4-layer stack of BN in Ab Ca Ab Bc stacking, stacking notation starts at the bottom, capitals mark anions by r2SCAN+rVV10 (remark: not checked against measurements) => mean electrostatic potential at layer 2's atoms minus layer 1's (from the bottom) -90.4 mV, electron transfer upward from layer 1 to layer 2 2.98 ×10¹² cm⁻², mean electrostatic potential at layer 3's atoms minus layer 2's (from the bottom) 119.8 mV, electron transfer upward from layer 2 to layer 3 -3.23 ×10¹² cm⁻², mean electrostatic potential at layer 4's atoms minus layer 3's (from the bottom) 94.0 mV, electron transfer upward from layer 3 to layer 4 -2.94 ×10¹² cm⁻²